Simulation summary

Calculations on Ti₂ZrHfSi₈ in Amm2 (+2% equibiaxial strain in (001), other strain components zero) with DFT-PBE yield a N(E) within ~0.4 eV of E_F of 0.298 states/eV per atom.
With DFT-PBE, we obtain for La2AgCuSb4 in P-4m2 a volume of 26.1 Å3/atom.
Calculations on Al₂GaB₃N₆ in Cm with DFT-PBEsol yield a volume of 8.2 Å3/atom.
Calculations on TaNO in C2/m (+2.25% [010] uniaxial strain, lateral dimensions fixed) with DFT-PBEsol yield an average nearest-neighbor distance of 1.963 angstrom, a minimum first-shell distance around N of 1.924 angstrom and a distance from nitrogen to the furthest atom in its first coordination sphere of 2.198 angstrom.
With DFT-PBEsol, we obtain for ordered Sn₀.₄Ge₀.₂Si₀.₄ in R3m a ΔH_f of 0.12 eV per atom.
Calculations on Bi3SbTe6 in R3m with PBE+D3(BJ) yield a lattice parameter a of 4.358 angstrom, a c-axis lattice parameter of 60.32 angstrom, a mass per unit volume of 7.601 g/cm3, an average nearest-neighbor distance of 3.084 angstrom, a minimum first-shell distance around Bi of 3.065 angstrom and a distance from bismuth to the furthest atom in its first coordination sphere of 3.239 angstrom.
Calculations on a sheet of ReMo₂S₃Se₃ with DFT-PBE (remark: doubtful) yield a workfunction of 4.01 eV.
Calculations on NiCo₃GeSi₃ in Pm with DFT-r2SCAN yield a calculated bandgap of 0.00 eV.
Calculations on In2AlP3 in P3m1 (-1% biaxial strain in the (11-20) plane) with GW (G0W0@PBE) yield a calculated direct gap E_g,dir of 1.751 eV.
With PET-OMAD-S (machine-learned potential), we obtain for SrRu2PbO6 in P4/mmm (at 2 GPa) a volume of 11.9 Å3/atom.
With DFT-r2SCAN, we obtain for NbZrSrKO₆ in P4₂/mmc a ΔE relative to the F4̄3m configuration of 8.575 meV atom⁻¹.
Calculations on NbSTe in P-3m1 with LAK yield a N(E) within ~0.2 eV of E_F of 0.641 states/eV per atom.
Experimentally, SbSI (Pnma) has a smallest direct gap of 1.88 eV (paraelectric, along c, 298 K, E parallel to c, absorption edge). With HSE06@PBE, we obtain for SbSI in Pnma (relaxed from Pnma) a calculated direct gap E_g,dir of 2.326 eV.
With DFT-PBE, we obtain for Al₂GaInO₆ in R3 (+2% (0001) biaxial strain) an electron effective mass of 0.26 m0.
Calculations on ordered Mo₀.₂₅W₀.₇₅ in Fm3̄m (lattice fixed to that of Nb₃Mo) with DFT-r2SCAN yield a lowest optical phonon frequency at Γ (imaginary shown as negative) of 143.6 cm-1.
Calculations on SnK₂GeCl₆ in Pm with MS2 (remark: doubtful: it includes the strain energy of another functional's geometry) yield a ΔH_f of -1.44 eV per atom.